formula, case, theory, remark, binding energy (positive if bound) relative to interstitial F 5.1 Å into the amorphous InGaZnO4 (Fermi level at the VBM of amorphous InGaZnO4) [eV], binding energy (positive if bound) relative to interstitial F 5.1 Å into the amorphous InGaZnO4 (Fermi level at mid-gap of amorphous InGaZnO4) [eV]
V_O with added F near the a-SiO₂/a-InGaZnO₄ interface, 3.1 Å into the amorphous InGaZnO4 from interface 2, HSE06, one site in one model; a lower structure may be missing; not checked against measurements, -0.62, 2.00